Simulation summary

Ga3O3N (space group Imm2) / the study of doping limits (r2SCAN, against HSE06's band edges) / p-type pinning energy relative to the VBM: 2.66 eV / n-type doping limit (E_CBM − EF): -0.16 eV
Ba2SrTeO6 (space group R-3) / the study of doping limits (r2SCAN, against HSE06's band edges) / p-type pinning energy relative to the VBM: 1.04 eV / n-type doping limit (E_CBM − EF): 1.51 eV
C5H3NI2 (space group Fmm2) / the study of doping limits (r2SCAN+rVV10, against HSE06's band edges) / p-type pinning energy relative to the VBM: 1.18 eV
MgTeO4 (space group P2/c) / the study of doping limits (r2SCAN, against HSE06's band edges) / p-type pinning energy relative to the VBM: 1.34 eV / n-type doping limit (E_CBM − EF): -0.57 eV